[r2SCAN+rVV10] RbNbOBr4 in C2: hole effective mass at 11° from the a axis = 3.4 m₀, hole effective mass mh* at 11° from the (001) normal = 4.1 m₀, b-axis hole mass mh,b = 6.8 m₀
[DFT-HSE06] C4H14B5NO11 in P-1: calculated band-gap energy = 7.02 eV
[r2SCAN+rVV10] C16H15N3O5 in P-1: average Bader volume of C = 9.1 Å³, average Bader volume of H = 5.8 Å³, average Bader volume of O = 16.0 Å³, average Bader volume of N = 15.4 Å³
[r2SCAN shifted to the HSE06 gap] Li2TaSbO6 in R3: energy at which direct absorption first reaches 1 per micrometre = 5.34 eV, calculated absorption edge offset above Eg = 0.43 eV, energy at which direct absorption first reaches 10 per micrometre = 5.62 eV, direct absorption coefficient at 589 nm = 0.00 per μm, ideal solar cell efficiency for a 0.5 μm thick absorber with direct absorption only = 0.0 %
[r2SCAN+rVV10 shifted to the HSE06 gap] CuI in P4/nmm: refractive index perpendicular to the c axis at 589 nm = 2.42, refractive index along the c axis at 589 nm = 2.45 [lab value: CuI (F-43m): refractive index = 2.34 (printed as n_e); CuI (marshite, F-43m): refractive index = 2.346 (at 589 nm, natural crystal)]
[DFT-r2SCAN] La2Ni2Al in P4/mbm: ⟨q_Bader⟩(La) = 1.20 e, ⟨q_Bader⟩(Ni) = -1.03 e, ⟨q_Bader⟩(Al) = -0.34 e
[DFT-r2SCAN] Ca2LaAg2Sn2 in R-3m (remark: metallic, and in good metals electrons carry most of the heat): K/G = 1.43, longitudinal sound velocity = 3.89 km/s, transverse sound velocity = 2.34 km/s, average sound speed v_avg = 2.59 km/s, T_Debye = 255 K, κ_min = 0.52 W m⁻¹ K⁻¹
[DFT-HSE06] C26H46O4 in P-1: calculated band-gap energy = 4.55 eV
[r2SCAN+rVV10] Mg3Si4O10(O2) in Cc: number of 3p electrons per silicon atom in filled states = 0.9, occupied Si 3p band center relative to the valence band maximum = -5.09 eV, number of 2p electrons per oxygen atom in filled states = 5.2, occupied O 2p band center relative to the valence band maximum = -3.16 eV
[DFT-r2SCAN] Y3Pd7As4 in C2/m: partial DOS of Y 4d states at EF per eV and Y atom = 0.41, partial DOS of Pd 4d states at EF per eV and Pd atom = 0.46, partial DOS of As 4s states at EF per eV and As atom = 0.026, partial DOS of As 4p states at EF per eV and As atom = 0.57
[DFT-HSE06] C19H15N3OS in P2_1: calculated smallest valence-to-conduction band separation at the same k-point = 3.38 eV, calculated band gap in the presence of spin-orbit coupling = 3.38 eV
[DFT-r2SCAN] Mg3In4 in I4/mmm: interband contribution to ε2 at 0.5 eV = 119, interband contribution to ε2 at 0.75 eV = 80, interband contribution to ε2 at 1 eV = 49, interband contribution to ε2 at 1.25 eV = 58, interband contribution to ε2 at 1.5 eV = 44, interband contribution to ε2 at 2 eV = 17